r²SCAN gives VCu4Ru4 in I4/mmm (remark: doubtful: the cell and its end members may not have kept one structure) an energy relative to the composition-weighted average of VRu₈ and VCu₈ in their I4/mmm forms of 74.81 meV/atom.